Ge4H, sheet | HSE | electron affinity (EA): 3.85 eV
cubic ZnTiIr2 in Fm-3m, cubic, W_Ti, doped with 7.69% tungsten | GGA-PBE | lattice parameter along the a axis: 6.136 Å | ⟨dNN⟩ (dopant site, 8-fold coordination): 2.647 Å | ΔV/V (per-atom volumes): 0.435 %
trigonal Cd2HgSeTe2 in P3m1, trigonal, V_Se⁰, 24 atoms/cell | HSEsol | calculated widest band gap in the vicinity of the Fermi level: 0.996 eV | calculated HOMO-LUMO gap: 0.996 eV
orthorhombic RuCoNi2Si8 in Cmmm, orthorhombic, Cu_Ni, 1 out of 4 | GGA-PBE | lattice parameter along the a axis: 7.826 Å | lattice parameter b: 10.91 Å | lattice constant c: 3.885 Å | ⟨dNN⟩ (dopant site, 8-fold coordination): 2.419 Å | ΔV/V (per-atom volumes): 1.279 %